Compound	Symmetry	Functional	Wavenumber of the lowest-lying optical phonon at the Brillouin zone centre (negative if imaginary) [1/cm]
ordered ScTe0.5Se1.5	P-4m2, #115	DFT (PBEsol)	69.64